* α-cristobalite SiO$_{2}$(101) slab bearing 4.9 NH$_{2}$ per square nanometer of surface, band of the symmetric N-H stretch of NH2 bonded to Si (2 modes per cell) at the reacting site after the step N-H* + HfCl4 → N-HfCl3* + HCl, computational cell 1.6 nm² in area: GGA-PBEsol (remark: not checked against measurements; one of several forms of this termination; the product may have lower forms; rough, from few k-points) infrared intensity (per cell, summed over both in-plane directions) 52 km/mol
* Si(110) slab with H atoms on the remaining surface sites, band of the bend of SiH bonded to three Si (the lower in wavenumber of 2 such; one mode per cell) beside the reacting site before the step SiH3CH3(g) → SiH2CH3* + H* (at two bonded surface atoms (bare Si and bare Si)), computational cell 1.3 nm² in area: r2SCAN+rVV10 (remark: not checked against measurements) infrared intensity (per cell, field normal to the surface) 0.5 km/mol
* Ru(0001), with a quarter layer of O in hcp hollows (2×2), band of the bend of CH bonded to two C and Pt (the 6th highest in wavenumber of 7 such; 2 modes per cell) at the reacting site after the step Pt(MeCp)Me3 → Pt(MeCp)Me2* + Me*, 1.0 nm² cell: rev-vdW-DF2 (remark: not checked against measurements; the product may have lower forms) infrared intensity (per cell, field normal to the surface) 4.2 km/mol
* amorphous InGaZnO4 with 6.9 OH per nm², band of the bend of OH bonded to Ga and In (the higher in wavenumber of 2 such; one mode per cell) at the reacting site before the step O-H* + Si(OEt)4 → O-Si(OEt)3* + EtOH, 1.2 nm² cell: rev-vdW-DF2 (remark: not checked against measurements; one small patch, and a learned potential made the glass) infrared intensity (per cell, field normal to the surface) 6.1 km/mol